Calculations on a neutral Zn-on-Li antisite in RbLiZnSe2 (space group I-4m2) (25-atom cell, from the pure elements) with r2SCAN+D3(BJ)-ATM yield a formation enthalpy of 3.2 eV.
With MACE-MPA-0 (machine-learned potential), we obtain for a neutral O vacancy (2-fold site) in K2Hg2SO3Cl4 (space group P21/m) (24-atom cell, from the pure elements) a formation enthalpy of 2.4 eV.
With r2SCAN+D3(BJ)-ATM, we obtain for a neutral P monovacancy (site 2 of 3) in monoclinic In₆NP₃As₂ (space group #8) (36-atom host supercell, chemical potentials taken from the elemental phases) (remark: doubtful) a formation enthalpy of 2.1 eV.
With SevenNet-l3i5 (machine-learned potential), we obtain for neutral antisite Ru on the Nb sublattice in tetragonal Ru₄NbY₃ (space group #123) (32-atom host supercell, chemical potentials taken from the elemental phases) a formation enthalpy of 1.5 eV.
Calculations on neutral antisite Ga on the P sublattice in orthorhombic GaFrP (space group #71) (30-atom host supercell, chemical potentials taken from the elemental phases) with PET-MAD-S 1.6 (machine-learned potential) yield a formation enthalpy of 1.8 eV.
With PBEsol, we obtain for a neutral Au monovacancy (site 2 of 3) in tetragonal Sn₃AlAu₄Sr₂ (space group #115) (30-atom host supercell, chemical potentials taken from the elemental phases) a formation enthalpy of 1.0 eV.
Calculations on a neutral Ni-on-Fe antisite (next to 1 Co, 5 Fe and 2 Ni) in Fe5Co2Ni (space group Pm) (32-atom cell, from the pure elements) with HSE06 (remark: doubtful: it includes the strain energy of another functional's geometry) yield a formation enthalpy of -0.2 eV.
With LDA, we obtain for a neutral Y monovacancy (14-fold site) in tetragonal Zn₂RhY₃ (space group #123) (24-atom host supercell, chemical potentials taken from the elemental phases) (remark: doubtful: it includes the strain energy of another functional's geometry) a formation enthalpy of 2.8 eV.
Calculations on a neutral Ga monovacancy (site 1 of 2) in trigonal GaInScN₃ (space group #156) (36-atom host supercell, chemical potentials taken from the elemental phases) with PBEsol yield a formation enthalpy of 7.0 eV.
Calculations on a neutral Hf monovacancy (site 2 of 2) in rhombohedral MoHf₄C₅ (space group #166) (30-atom host supercell, chemical potentials taken from the elemental phases) with PBEsol yield a formation enthalpy of 9.6 eV.
With PET-MAD-S 1.6 (machine-learned potential), we obtain for a neutral Ga-on-As antisite (site 4 of 4) in Ga3B5N4As4 (space group Cm) (32-atom cell, from the pure elements) a formation enthalpy of -0.1 eV.
With r2SCAN+SOC, we obtain for neutral antisite Al on the Au sublattice (5-fold site) in tetragonal Al₂Au₂Sr (space group #129) (40-atom host supercell, chemical potentials taken from the elemental phases) (remark: doubtful: it includes the strain energy of another functional's geometry) a formation enthalpy of 1.3 eV.